Simulation summary

elementary step CH2OH* + * → CHOH* + H* on tetragonal MoSi2(112) with Si termination by harmonic transition-state theory on optB88-vdW//rev-vdW-DF2 (remark: the same calculation in rev-vdW-DF2 missed its lab check on barriers; the surface itself rearranges; the barrier may be too low, as DFT didn't follow the whole path) -> log10 of the reverse reaction rate per site in s⁻¹ at unit coverages and 300 °C 2.3
amorphous SiO2 with 4.1 OH per nm², reaction O-H* + Hf(NMe2)4 → O-Hf(NMe2)3* + HNMe2 (Hf(NMe2)4 = tetrakis(dimethylamido)hafnium) at a full inhibitor layer of butyl(dimethylamino)dimethylsilane (bound by SiMe2(nBu)(NMe2) + H* → SiC6H15* + C2H7N; 2.1 per nm²), 1.45 nm² cell by ωB97M-V//r²SCAN+rVV10 (remark: not checked against measurements; one patch of a glass that a learned potential made; the slab has a lower form) -> reaction energy to the adsorbed products, relative to the separated reactants -1.45 eV, E(separated products) − E(separated reactants) -0.77 eV
amorphous Al2O3 bearing 7.2 OH groups per square nanometer, surface O atom (bonded to H and Al; accepting an H bond from O; 0.5 Å below the surface's top heavy atom) by HSE06 ΔSCF on r²SCAN+rVV10 geometries (remark: one small patch, and a learned potential made the glass; the surface is metastable, as it has a lower form) -> O 1s binding energy (referenced to the vacuum level, calibrated to one measured line) 537.15 eV, XPS chemical shift of O 1s from the substrate component 1.16 eV
bare CoSi2(111) slab whose topmost trilayer is Si–Co–Si, N atom (in C3H10AlN; bonded to 3 C and Al) of reacted AlH3(NMe3) (split into C3H11AlN (on Co and Si) and H (on Co)), coverage 0.91 per nm² by RPBE ΔSCF on r²SCAN+rVV10 geometries (remark: its lab check passed, but had no case like this; other products may be lower; the hole is probably overscreened in this small cell) -> binding energy E_b of the nitrogen 1s level with respect to the Fermi energy after calibration to one experimental line 401.40 eV
initially bare Cu(100), after adsorbing 15.8 Br per nm², reaction 1/2 Br2(g) → Br(surface), 1.01 nm² cell by rev-vdW-DF2//r²SCAN+rVV10 (remark: r2SCAN+rVV10 missed its lab check; a rebuilt layer, which a real surface needn't reach) -> cumulative average reaction energy up to this coverage, starting from zero -1.18 eV, average ΔE of reaction over the coverage range from 11.8 per nm² to the present coverage -0.67 eV
monoclinic (P21/c) Hf0.5Zr0.5O2 where V occupies 12.5% of the cation sites and N occupies 6.25% of the anion sites, stress-free, one quasi-random Hf14Zr14V4O60N4 cell by DFT (r2SCAN) (remark: not checked against measurements) -> energy relative to the polar orthorhombic Pca2_1 phase -37.7 meV per formula unit
isolated Be⁰–Hf⁰ atom pair, lowest electronic state found, classical scattering by the repulsive part of the potential, by centre-of-mass energy by scalar-relativistic LDA (remark: not checked against measurements) -> transport cross section at 100 eV 2.31 Å², transport cross section at 300 eV 1.30 Å², transport cross section at 1000 eV 0.608 Å², transport cross section at 3000 eV 0.269 Å²
amorphous InGaZnO4 (cooled at 270 K/ps), O atom (bonded to 2 In and 1 Ga; 2.74 Å from the defect) at an O vacancy holding one H (charge -1; as H on metal; the missing O was bonded to 2 In and 2 Ga; nearest metals Ga at 2.1 Å, In at 2.4 Å, Ga at 2.4 Å, In at 2.8 Å and In at 3.2 Å) by LAK on r²SCAN geometries (remark: such values missed their lab check; a learned potential made the glass; it may ionize in a larger cell; metals trap two of the electrons, and in HSE06 such forms are almost never as stable as charge +1; includes a lasting rearrangement of the glass) -> ¹⁷O quadrupole coupling C_Q (eQV_zz/h) 4.57 MHz